At the MACE-MPA-0 (machine-learned potential) level, YPdScO₄ (I4mm) shows a volume per atom of 12.7 Å^3/atom.
According to PBEsol, SnCdGe₂As₄ (Cm) has a volume per atom of 24.4 Å^3/atom.
At the HSEsol level, Lu₂InGaSe₆ (P3̄m1) (remark: doubtful: the step to a band edge, which was taken from another method's bands, may not hold here) shows a theoretical bandgap energy of 0.00 eV.
According to PBEsol, ordered In₀.₂₅Sc₀.₇₅N (C2/m) has an electron band mass of 0.48 m_0.
At the r2SCAN level, K2Fe2ZnO4 (C2/c) shows a net magnetic moment μ of 0.00 μB/atom.
At the MS2 level, FeMn₂ (P3̄m1) (remark: doubtful) shows a D(E) averaged from about 0.2 eV below to about 0.2 eV above EF of 1.736 states/eV per atom and an average Fermi velocity of 2.857 10⁵ m/s.
According to PBEsol+D3(BJ), AuBiS₂ (P3m1) (remark: doubtful: it includes the strain energy of another functional's geometry) has a ΔEf of 0.00 eV atom⁻¹.
At the PBEsol level, CrVTe₄ (Imma) (at 2 GPa) shows a net magnetic moment μ of 0.62 μB/atom.
According to PBE, CoCuAl (Pm) (at 2.5 GPa) has a net magnetic moment μ of 0.18 μB/atom.
At the PBEsol level, a two-dimensional (2D) nanosheet of Mn₂VSbTe₅ (+2% in-plane biaxial strain) shows a D(E) averaged from about 0.2 eV below to about 0.2 eV above EF of 0.570 states/eV per atom, a spin polarisation near the Fermi level of 53.07 %, a largest single-site spin moment (m_max) of 4.098 μB, an E_strain of 3.385 meV/atom and a mean in-plane stress (σxx + σyy)/2 (negative in compression) of 2.026 N/m.
According to PBEsol, Ga₃PAs₂ (P3m1) ([11̄00] axis strained uniaxially by -1%) has an electron band mass of 0.12 m_0.
According to PBE, Y₂TaNbO₈ (C2) ([010] axis strained uniaxially by -1.5%) has a theoretical minimum direct energy gap of 3.945 eV.
At the PBEsol level, Pb₃Sn₂S₂Se₃ (R3m) (+3% equibiaxial strain in (001)) shows a lattice parameter c of 50.02 angstrom, a crystal density of 7.083 g/cm3, a mean nearest-neighbor separation of 2.871 angstrom, a minimum first-shell distance around S of 2.716 angstrom, a d_max from S to its first coordination shell of 3.167 angstrom and an out-of-plane strain ε⊥ for the (001) orientation of -3.025 %.
According to PBE+SOC, Cu3Sn (Pmmn) has a D(E) averaged from about 0.2 eV below to about 0.2 eV above EF of 0.284 states/eV per atom.
According to rev-vdW-DF2, Sn2AsBr (Pmn21) (-1% biaxial strain in the (010) plane) has a d_max from Br to its first coordination shell of 2.918 angstrom and an out-of-plane strain ε⊥ for the (010) orientation of 0.603 %.
At the PBE level, CaBiI (Fmmm) shows a volume per atom of 34.7 Å^3/atom.